Relaxed structures from a DFT study of these cases:
- an N vacancy with added O near the interface of Si3N4 on Si(001)
- an N vacancy near the interface of Si3N4 on Si(001)

They can include metastable forms and reference structures, such as a clean host or a free molecule. Learned potentials proposed many of the starting structures, and made any amorphous part.

A periodic cell (H18N71OSi163, charge +1), relaxed in r2SCAN:
253
Lattice="11.5491 0 0 0 11.5491 0 0.5542 0.4135 28.1478" pbc="T T T"
N 6.847 3.538 0.007
Si 6.554 8.96 0.05
N 11.377 5.017 0.074
N 6.538 10.648 0.114
H 0.091 5.978 0.256
N 4.025 3.944 0.475
N 4.146 0.221 0.573
Si 9.707 0.456 0.802
Si 9.909 4.548 0.975
Si 9.711 8.471 0.965
Si 2.466 3.457 1.145
Si 5.638 3.802 1.208
Si 2.533 11.519 1.226
Si 2.814 7.721 1.33
Si 5.636 11.418 1.416
Si 5.21 7.831 1.548
Si 9.966 2.363 2.218
Si 2.125 5.66 2.35
Si 9.766 6.383 2.369
Si 5.888 5.805 2.51
Si 9.635 10.199 2.487
Si 5.992 1.919 2.573
Si 2.166 9.636 2.575
Si 2.262 1.798 2.702
Si 5.721 9.676 2.93
Si 8.037 2.152 3.725
Si 0.184 6.047 3.699
Si 0.201 2.139 3.789
Si 7.877 6.041 3.773
Si 0.105 9.874 3.77
Si 3.973 5.765 3.897
Si 7.83 9.838 3.957
Si 4.146 1.922 4.053
Si 3.846 9.726 4.224
Si 0.193 4.098 5.11
Si 7.939 4.067 5.117
Si 0.181 7.913 5.141
Si 0.175 0.214 5.196
Si 7.903 0.26 5.23
Si 7.866 7.874 5.245
Si 4.057 3.915 5.307
Si 3.968 7.695 5.336
Si 4.018 0.113 5.499
Si 9.841 4.041 6.515
Si 9.823 0.165 6.602
Si 2.072 4.016 6.568
Si 6.035 4.013 6.566
Si 2.032 7.831 6.622
Si 5.96 7.827 6.623
Si 9.827 7.84 6.551
Si 2.024 0.189 6.693
Si 6.028 0.173 6.695
Si 9.833 2.134 7.919
Si 9.838 5.928 7.933
Si 9.833 9.748 7.944
Si 2.053 2.138 7.995
Si 6.003 2.133 7.994
Si 2.071 5.913 7.968
Si 5.997 5.906 7.974
Si 6.014 9.75 8.002
Si 2.081 9.754 7.982
Si 4.029 2.135 9.299
Si 7.944 2.132 9.331
Si 4.03 5.929 9.291
Si 7.929 5.915 9.321
Si 11.727 5.905 9.347
Si 4.04 9.746 9.303
Si 11.7 2.131 9.361
Si 7.948 9.735 9.366
Si 11.726 9.727 9.361
Si 4.057 0.155 10.583
Si 7.992 0.186 10.646
Si 11.732 0.156 10.641
Si 4.028 4.046 10.692
Si 7.947 4.036 10.743
Si 4.027 7.817 10.701
Si 7.902 7.79 10.733
Si 11.732 7.793 10.748
Si 11.737 4.036 10.762
Si 2.135 11.706 11.93
Si 6.013 11.702 11.88
Si 5.967 4.054 12.03
Si 9.888 0.185 12.088
Si 2.135 4.035 12.108
Si 2.119 7.787 12.118
Si 5.945 7.795 12.081
Si 9.807 7.766 12.12
Si 9.856 4.045 12.167
Si 6.034 2.053 13.225
Si 2.238 2.034 13.327
Si 2.078 9.816 13.309
Si 6.002 9.822 13.271
Si 9.777 9.744 13.357
Si 10.016 2.122 13.5
Si 5.911 5.888 13.537
Si 2.131 5.887 13.611
Si 9.809 5.912 13.635
Si 4.056 9.933 14.54
Si 7.932 1.987 14.553
Si 4.184 2.058 14.64
Si 7.857 9.709 14.714
Si 11.693 9.76 14.667
Si 0.513 2.055 14.882
Si 7.804 5.843 14.946
Si 11.762 5.976 15.036
Si 4.041 5.87 15.053
Si 4.074 8.14 15.959
Si 11.659 11.635 16.024
Si 7.862 11.691 15.968
Si 7.789 3.724 16.068
Si 4.059 11.744 16.06
Si 7.731 7.846 16.213
Si 11.778 8.032 16.237
Si 4.021 3.683 16.328
Si 11.688 4.44 16.875
Si 1.802 2.893 16.994
H 9.581 9.877 17.091
Si 9.718 0.705 17.29
Si 9.704 3.174 17.289
Si 9.7 8.399 17.341
Si 2.04 11.637 17.32
Si 2.296 8.599 17.373
Si 6.015 11.615 17.41
Si 5.806 8.43 17.494
Si 6.071 3.132 17.615
N 6.024 10.042 18.21
N 1.714 1.6 18.276
N 2.174 10.165 18.26
O 11.679 5.334 18.38
N 6.221 1.49 18.467
N 2.572 7.319 18.519
N 5.431 7.211 18.691
N 9.496 3.925 18.917
N 6.399 4.276 18.929
H 6.213 6.61 18.929
H 6.762 10.01 18.921
H 11.369 7.53 19.081
N 3.671 4.917 19.447
Si 3.949 6.671 19.371
N 11.168 10.057 19.506
Si 10.023 11.356 19.487
Si 10.954 4.554 19.609
Si 1.198 7.357 19.56
Si 9.845 8.88 19.639
Si 7.955 4.081 19.686
Si 1.304 10.195 19.785
Si 0.974 1.56 19.869
N 10.847 1.196 20.122
H 10.208 1.984 20.063
Si 6.318 1.656 20.232
Si 5.11 4.188 20.155
N 8.829 10.282 20.226
N 0.804 3.424 20.342
Si 2.259 4.728 20.508
N 1.617 8.746 20.56
N 4.934 2.597 20.677
N 7.659 2.665 20.675
N 1.68 11.659 20.708
N 1.578 6.271 20.781
H 3.997 10.231 20.877
N 9.227 7.875 20.956
H 6.13 8.678 21.035
N 8.228 5.128 21.055
N 4.032 7.074 21.141
N 10.778 5.199 21.192
N 5.972 0.562 21.549
H 6.431 5.643 21.463
Si 2.495 7.677 21.522
N 5.638 5.023 21.577
Si 8.339 9.324 21.612
Si 9.418 6.259 21.652
N 6.614 9.26 21.715
Si 11.265 3.658 21.929
N 3.966 10.394 21.885
Si 8.246 3.653 21.97
N 3.044 4.383 21.962
Si 4.855 1.777 22.201
Si 4.24 5.695 22.24
Si 2.639 11.485 22.216
N 9.806 2.908 22.269
Si 5.673 10.578 22.311
N 3.15 1.567 22.459
H 11.582 8.805 22.522
H 11.018 11.555 22.781
Si 2.503 3.082 22.936
N 11.278 7.993 23.049
N 0.789 3.059 23.1
N 2.386 8.039 23.109
N 8.944 9.584 23.245
N 9.211 6.478 23.389
N 8.001 3.831 23.676
N 8.223 0.979 23.817
N 5.433 2.071 23.831
Si 9.127 2.44 23.811
Si 9.787 8.124 23.829
N 2.05 10.815 23.761
N 10.875 11.553 23.789
N 4.206 5.95 23.936
Si 1.066 7.434 23.944
N 6.042 10.844 24.01
N 1.318 5.79 24.106
H 4.431 7.926 24.23
Si 9.215 11.115 24.177
Si 2.651 9.238 24.289
Si 6.589 0.909 24.441
N 3.028 3.531 24.466
Si 8.373 5.349 24.471
H 0.579 5.291 24.601
N 4.293 8.838 24.656
Si 11.973 2.756 24.773
Si 2.8 5.23 24.775
Si 0.781 11.541 24.753
N 7.019 6.299 24.894
N 10.276 2.54 24.993
Si 5.475 5.649 25.046
Si 4.454 2.806 25.108
N 1.391 8.443 25.32
Si 5.547 9.775 25.286
N 1.287 1.495 25.474
N 10.08 8.414 25.548
N 5.214 4.154 25.818
N 8.794 10.861 25.846
N 11.946 4.073 25.871
N 9.115 4.901 25.985
N 11.87 10.727 26.132
N 6.571 1.023 26.184
Si 10.297 3.725 26.207
N 3.916 1.713 26.313
N 6.974 8.849 26.272
Si 11.65 9.049 26.257
Si 8.804 9.246 26.35
N 2.789 5.378 26.508
Si 6.761 7.088 26.452
N 4.734 10.574 26.52
N 5.179 6.54 26.585
Si 2.29 1.715 26.916
Si 7.993 0.404 27.034
Si 5.034 0.625 27.004
H 4.034 10.03 27.007
Si 4.418 5.09 27.095
Si 1.4 4.568 27.151
H 10.231 3.23 27.577
Si 8.581 5.083 27.666
N 7.799 6.589 27.678
Si 11.984 11.081 27.817
N 9.031 1.333 27.904
N 2.052 3.178 27.917
H 2.986 8.317 28.047
N 11.594 9.255 28.017
N 2.023 11.885 27.975
H 7.742 2.983 28.107
H 8.388 7.317 28.072
N 8.835 9.019 28.059

A periodic cell (H18N71OSi163, charge +1), relaxed in r2SCAN:
253
Lattice="11.5491 0 0 0 11.5491 0 0.5542 0.4135 28.1478" pbc="T T T"
N 6.83 3.522 0.004
N 11.372 5.03 0.045
Si 6.567 8.949 0.064
N 6.556 10.639 0.111
H 0.074 5.995 0.225
N 4.017 3.944 0.428
N 4.158 0.237 0.557
Si 9.706 0.462 0.795
Si 9.911 4.548 0.96
Si 9.716 8.458 0.983
Si 2.459 3.481 1.125
Si 5.616 3.8 1.195
Si 2.551 11.534 1.234
Si 2.809 7.736 1.322
Si 5.645 11.422 1.405
Si 5.205 7.831 1.548
Si 9.963 2.369 2.215
Si 2.117 5.674 2.336
Si 9.765 6.376 2.369
Si 5.878 5.802 2.503
Si 9.625 10.206 2.482
Si 5.984 1.926 2.57
Si 2.165 9.649 2.573
Si 2.264 1.823 2.691
Si 5.715 9.684 2.924
Si 8.029 2.165 3.721
Si 0.18 6.053 3.699
Si 0.199 2.148 3.784
Si 7.868 6.044 3.769
Si 0.098 9.886 3.765
Si 3.961 5.771 3.884
Si 4.14 1.934 4.049
Si 7.822 9.849 3.954
Si 3.84 9.734 4.218
Si 0.184 4.106 5.111
Si 7.929 4.076 5.12
Si 0.168 7.924 5.139
Si 0.166 0.224 5.193
Si 7.892 0.271 5.225
Si 7.853 7.883 5.24
Si 4.047 3.927 5.301
Si 3.952 7.699 5.318
Si 4.003 0.124 5.489
Si 9.831 4.053 6.519
Si 9.811 0.177 6.6
Si 2.065 4.027 6.567
Si 6.02 4.028 6.564
Si 2.024 7.843 6.614
Si 5.934 7.835 6.604
Si 9.813 7.853 6.552
Si 2.014 0.199 6.689
Si 6.011 0.186 6.683
Si 9.819 2.145 7.921
Si 9.82 5.943 7.939
Si 9.815 9.763 7.95
Si 2.044 2.148 7.991
Si 5.98 2.142 7.984
Si 2.062 5.928 7.964
Si 5.974 5.927 7.966
Si 2.074 9.764 7.977
Si 5.978 9.757 7.976
Si 4.013 2.147 9.302
Si 7.915 2.139 9.319
Si 7.897 5.937 9.318
Si 11.72 5.925 9.342
Si 4.016 5.951 9.295
Si 7.896 9.736 9.338
Si 4.026 9.77 9.31
Si 11.694 2.143 9.358
Si 11.725 9.741 9.356
Si 4.031 0.178 10.606
Si 7.919 0.175 10.612
Si 11.732 0.168 10.639
Si 4.01 4.061 10.69
Si 7.892 4.05 10.721
Si 4.022 7.843 10.707
Si 7.877 7.815 10.734
Si 11.736 7.811 10.75
Si 11.729 4.054 10.751
Si 5.976 0.195 11.921
Si 2.12 0.192 11.975
Si 9.823 11.679 11.992
Si 2.125 4.069 12.109
Si 5.928 4.061 12.053
Si 9.81 4.062 12.099
Si 2.127 7.821 12.132
Si 5.929 7.812 12.104
Si 9.799 7.793 12.099
Si 5.936 2.089 13.311
Si 9.864 2.066 13.309
Si 5.995 9.848 13.287
Si 2.181 2.092 13.369
Si 2.08 9.841 13.35
Si 9.806 9.757 13.367
Si 2.15 5.919 13.614
Si 5.887 5.891 13.565
Si 9.787 5.928 13.569
Si 7.902 2.022 14.551
Si 4.064 9.956 14.582
Si 11.795 2.05 14.661
Si 7.877 9.74 14.698
Si 11.71 9.791 14.737
Si 4.084 2.098 14.776
Si 7.815 5.853 14.925
Si 11.736 5.953 14.95
Si 4.043 5.877 15.134
Si 7.883 11.725 15.948
Si 4.131 8.169 16.009
Si 7.894 3.758 16.087
Si 11.627 3.88 16.109
Si 4.025 11.747 16.138
Si 11.66 11.731 16.071
Si 7.764 7.867 16.167
Si 11.825 7.966 16.244
Si 4.14 3.681 16.534
H 9.617 9.787 17.177
Si 9.696 0.705 17.343
Si 9.784 3.213 17.337
Si 9.733 8.292 17.322
O 1.114 3.833 17.405
Si 2.338 8.593 17.41
Si 2.018 11.643 17.439
Si 6.045 11.697 17.384
Si 5.914 8.536 17.507
Si 6.239 3.223 17.635
Si 2.361 3.017 18.116
N 6.095 10.146 18.209
N 2.091 10.122 18.32
N 6.283 1.553 18.451
N 1.772 1.419 18.587
N 2.801 7.404 18.581
N 9.877 4.137 18.906
N 6.726 4.347 18.939
H 6.418 6.747 18.921
N 5.682 7.447 18.854
H 6.869 10.112 18.886
H 11.611 7.487 18.995
N 4.153 5.113 19.398
Si 4.184 6.82 19.397
Si 1.395 7.159 19.546
N 11.098 9.863 19.521
Si 9.925 11.149 19.454
N 1.277 5.47 19.642
Si 9.802 8.679 19.63
Si 8.287 4.093 19.67
Si 11.38 4.518 19.849
Si 1.201 10.02 19.837
Si 2.644 4.402 19.958
Si 0.791 1.348 20.055
N 10.685 0.895 20.248
Si 6.43 1.685 20.189
Si 5.483 4.355 20.197
N 8.729 10.068 20.153
H 10.064 1.696 20.311
N 0.559 3.032 20.513
N 7.861 2.594 20.585
N 1.643 8.566 20.618
N 5.173 2.751 20.729
H 4.028 10.446 20.743
H 6.234 8.758 20.86
N 1.524 11.438 20.871
N 9.28 7.741 21.016
N 8.375 5.035 21.116
N 3.899 7.127 21.126
N 5.885 0.495 21.443
N 10.927 5.105 21.433
Si 3.012 8.471 21.625
Si 8.368 9.195 21.626
N 3.001 4.384 21.7
N 5.708 5.199 21.678
H 6.437 5.897 21.735
N 6.622 9.163 21.716
N 3.891 10.175 21.729
Si 9.553 6.146 21.753
Si 11.253 3.468 21.997
Si 8.325 3.553 21.98
Si 4.89 1.791 22.136
Si 4.135 5.705 22.155
N 3.174 1.543 22.28
N 9.806 2.725 22.345
Si 5.74 10.518 22.277
Si 2.574 11.466 22.253
H 11.558 8.753 22.412
Si 2.493 3.099 22.76
H 11.035 11.562 22.806
N 0.823 2.962 23.146
N 11.325 8.005 23.051
N 2.476 8.236 23.147
N 8.96 9.523 23.251
N 9.279 6.431 23.464
N 8.018 3.781 23.686
N 8.224 0.92 23.831
N 5.431 2.006 23.789
N 10.903 11.502 23.815
Si 9.126 2.386 23.879
N 4.161 5.963 23.868
Si 1.164 7.489 23.866
Si 9.839 8.08 23.856
N 2.144 10.872 23.859
N 1.391 5.832 23.972
N 6.042 10.798 23.97
Si 9.236 11.065 24.182
N 3.077 3.522 24.293
H 0.564 5.33 24.27
H 4.409 7.898 24.331
Si 6.591 0.871 24.427
Si 8.375 5.305 24.482
Si 2.685 9.285 24.463
Si 2.797 5.195 24.707
N 4.327 8.824 24.741
Si 11.994 2.746 24.798
Si 0.797 11.554 24.797
N 7.016 6.278 24.854
N 10.292 2.501 25.046
Si 4.448 2.792 25.032
Si 5.455 5.647 24.962
N 1.415 8.415 25.347
Si 5.597 9.76 25.313
N 1.287 1.501 25.531
N 10.112 8.395 25.57
N 5.21 4.144 25.736
N 11.954 4.117 25.817
N 8.81 10.829 25.853
N 9.098 4.857 26.004
N 6.579 1.003 26.163
Si 10.323 3.726 26.217
N 11.908 10.704 26.156
N 3.916 1.744 26.291
N 6.987 8.831 26.265
Si 11.668 9.026 26.284
N 2.795 5.331 26.438
Si 6.75 7.061 26.415
Si 8.822 9.217 26.363
N 5.164 6.523 26.521
N 4.75 10.601 26.501
Si 2.299 1.729 26.939
Si 5.033 0.654 26.988
Si 4.424 5.063 27.032
H 4.099 10.036 27.033
Si 8.005 11.938 27.025
Si 1.394 4.582 27.115
H 10.339 3.262 27.603
Si 8.564 5.066 27.67
N 7.774 6.57 27.655
Si 12 11.079 27.838
N 9.039 1.338 27.88
N 2.034 3.197 27.912
H 2.992 8.336 28.035
N 11.604 9.246 28.041
N 2.039 11.893 27.99
H 7.733 2.97 28.114
H 8.355 7.299 28.057
N 8.841 8.988 28.068

A periodic cell (H18N71OSi163, charge +1), relaxed in r2SCAN:
253
Lattice="11.5491 0 0 0 11.5491 0 0.5542 0.4135 28.1478" pbc="T T T"
N 6.827 3.535 0.006
N 11.372 5.036 0.052
Si 6.57 8.964 0.069
N 6.554 10.654 0.116
H 0.062 6.006 0.222
N 4.014 3.944 0.445
N 4.154 0.252 0.563
Si 9.704 0.473 0.796
Si 9.915 4.548 0.969
Si 9.721 8.473 0.978
Si 2.452 3.482 1.131
Si 5.617 3.805 1.203
Si 2.544 11.541 1.23
Si 2.809 7.736 1.319
Si 5.64 11.431 1.409
Si 5.205 7.836 1.546
Si 9.964 2.37 2.221
Si 2.116 5.674 2.336
Si 9.766 6.381 2.368
Si 5.878 5.807 2.504
Si 9.628 10.213 2.483
Si 5.985 1.929 2.574
Si 2.163 9.65 2.565
Si 2.259 1.822 2.694
Si 5.713 9.686 2.923
Si 8.03 2.16 3.724
Si 0.179 6.049 3.697
Si 0.198 2.142 3.79
Si 7.87 6.041 3.767
Si 0.1 9.882 3.763
Si 3.96 5.765 3.883
Si 4.139 1.928 4.05
Si 7.822 9.844 3.951
Si 3.837 9.729 4.215
Si 0.184 4.101 5.111
Si 7.93 4.072 5.119
Si 0.169 7.918 5.135
Si 0.168 0.216 5.195
Si 7.893 0.264 5.225
Si 7.853 7.877 5.237
Si 4.047 3.92 5.3
Si 3.95 7.693 5.314
Si 4.005 0.116 5.489
Si 9.831 4.043 6.517
Si 9.813 7.841 6.546
Si 9.812 0.164 6.598
Si 2.065 4.016 6.565
Si 6.021 4.015 6.562
Si 2.023 7.831 6.611
Si 5.933 7.822 6.599
Si 2.016 0.187 6.69
Si 6.013 0.171 6.684
Si 9.82 2.131 7.918
Si 9.821 5.931 7.934
Si 9.817 9.747 7.943
Si 2.045 2.136 7.988
Si 5.983 2.128 7.983
Si 2.061 5.915 7.961
Si 5.974 5.913 7.961
Si 2.075 9.748 7.974
Si 5.98 9.738 7.976
Si 4.015 2.128 9.298
Si 7.919 2.119 9.318
Si 4.016 5.932 9.29
Si 7.898 5.917 9.312
Si 11.719 5.908 9.338
Si 4.026 9.748 9.307
Si 7.902 9.708 9.334
Si 11.695 2.126 9.353
Si 11.724 9.72 9.35
Si 4.027 0.157 10.599
Si 7.918 11.695 10.6
Si 11.729 11.695 10.628
Si 4.011 4.041 10.685
Si 7.899 4.033 10.717
Si 11.728 4.036 10.745
Si 4.028 7.819 10.703
Si 7.89 7.786 10.737
Si 11.737 7.791 10.747
Si 5.975 11.712 11.906
Si 5.933 4.042 12.041
Si 9.821 11.645 11.979
Si 2.112 11.716 11.965
Si 2.124 4.045 12.102
Si 9.815 4.036 12.101
Si 9.811 7.747 12.113
Si 2.129 7.796 12.123
Si 5.939 7.79 12.098
Si 9.845 2.029 13.292
Si 5.935 2.059 13.281
Si 2.085 9.813 13.34
Si 5.99 9.824 13.285
Si 2.157 2.065 13.359
Si 9.803 9.722 13.356
Si 2.162 5.896 13.605
Si 5.912 5.872 13.553
Si 9.825 5.88 13.604
Si 7.885 1.998 14.537
Si 11.76 1.991 14.645
Si 4.06 9.937 14.586
Si 4.083 2.078 14.73
Si 7.876 9.725 14.688
Si 11.711 9.733 14.716
Si 7.834 5.821 14.929
Si 11.79 5.867 15.001
Si 4.062 5.875 15.1
Si 7.875 11.709 15.943
Si 4.119 8.155 16.022
Si 11.648 11.66 16.042
Si 7.929 3.719 16.087
Si 7.778 7.851 16.148
Si 4.02 11.746 16.125
Si 11.799 3.752 16.183
Si 11.834 7.929 16.247
Si 4.119 3.696 16.447
H 9.66 9.773 17.158
Si 9.705 0.655 17.328
Si 9.84 3.155 17.337
Si 9.732 8.281 17.33
Si 2.325 8.546 17.445
Si 2.001 11.629 17.41
Si 6.036 11.703 17.383
Si 5.936 8.545 17.478
Si 2.046 3.077 17.617
Si 6.218 3.219 17.646
H 11.457 6.34 18.108
N 6.09 10.149 18.195
N 2.092 10.112 18.312
N 1.694 1.509 18.45
N 6.262 1.553 18.465
N 2.81 7.336 18.591
N 5.749 7.476 18.843
O 2.011 4.119 18.856
N 9.732 4.071 18.88
H 6.462 6.751 18.885
H 6.854 10.114 18.884
N 6.679 4.335 18.959
N 11.647 6.194 19.095
Si 4.263 6.873 19.415
N 4.218 5.175 19.472
N 11.098 9.817 19.533
Si 9.943 11.131 19.452
Si 9.769 8.666 19.634
Si 8.214 4.068 19.689
Si 11.152 4.644 19.774
Si 1.569 6.902 19.754
Si 1.204 9.993 19.821
Si 0.765 1.443 19.966
Si 2.644 4.882 20.136
N 10.688 0.901 20.228
Si 6.391 1.688 20.209
N 8.727 10.08 20.156
H 10.041 1.681 20.304
Si 5.477 4.352 20.257
N 0.432 3.131 20.44
N 7.811 2.596 20.631
N 1.642 8.515 20.594
N 5.136 2.754 20.749
H 4.026 10.474 20.737
N 1.543 11.48 20.789
H 6.218 8.762 20.885
N 9.243 7.757 21.029
N 8.386 5.035 21.118
N 4.03 7.217 21.167
N 10.951 5.171 21.426
N 5.856 0.505 21.46
Si 3.024 8.5 21.621
Si 8.354 9.218 21.633
N 5.753 5.185 21.749
N 6.611 9.188 21.728
N 3.868 10.206 21.72
N 3.037 4.469 21.772
H 6.511 5.853 21.779
Si 9.544 6.175 21.758
Si 11.242 3.51 21.957
Si 8.312 3.566 22.001
Si 4.868 1.803 22.157
Si 4.216 5.781 22.219
Si 2.543 11.507 22.214
N 3.151 1.582 22.29
N 9.803 2.759 22.348
Si 5.722 10.534 22.292
H 11.543 8.759 22.393
Si 2.497 3.147 22.771
H 11.015 11.594 22.796
N 11.315 8.022 23.048
N 0.821 3.013 23.114
N 2.471 8.255 23.136
N 8.952 9.544 23.255
N 9.27 6.45 23.472
N 8.015 3.8 23.707
N 8.219 0.946 23.837
N 5.42 2.025 23.802
N 2.12 10.895 23.825
N 10.89 11.529 23.806
Si 9.132 2.409 23.883
N 4.181 6.014 23.921
Si 1.158 7.516 23.862
Si 9.831 8.101 23.857
N 1.396 5.864 23.99
N 6.036 10.819 23.982
Si 9.228 11.087 24.183
N 3.075 3.557 24.31
H 0.575 5.358 24.297
Si 6.586 0.894 24.436
H 4.391 7.915 24.356
Si 2.675 9.318 24.444
Si 8.382 5.321 24.5
Si 2.803 5.232 24.727
N 4.315 8.853 24.74
Si 12.002 2.778 24.773
Si 0.787 11.579 24.782
N 7.028 6.294 24.887
N 10.305 2.522 25.042
Si 4.444 2.815 25.045
Si 5.471 5.665 25.005
N 1.41 8.449 25.335
Si 5.59 9.778 25.322
N 1.291 1.526 25.509
N 10.109 8.417 25.569
N 11.965 4.139 25.81
N 5.21 4.159 25.759
N 8.804 10.849 25.854
N 9.111 4.869 26.018
N 11.899 10.733 26.146
N 6.575 1.023 26.171
Si 10.339 3.739 26.221
N 3.912 1.759 26.296
N 6.986 8.847 26.276
Si 11.664 9.054 26.274
Si 6.763 7.078 26.445
Si 8.82 9.237 26.365
N 2.798 5.358 26.459
N 4.748 10.618 26.513
N 5.18 6.535 26.563
Si 2.292 1.744 26.93
Si 8.001 0.407 27.03
Si 5.03 0.672 26.995
H 4.087 10.057 27.035
Si 1.397 4.597 27.119
Si 4.424 5.077 27.057
H 10.369 3.266 27.604
Si 8.572 5.073 27.683
N 7.797 6.585 27.677
Si 11.995 11.098 27.831
N 9.037 1.355 27.883
N 2.031 3.207 27.911
H 2.992 8.333 28.033
N 11.605 9.267 28.031
N 2.034 11.908 27.982
H 7.724 2.982 28.106
H 8.383 7.311 28.077
N 8.845 9.011 28.07
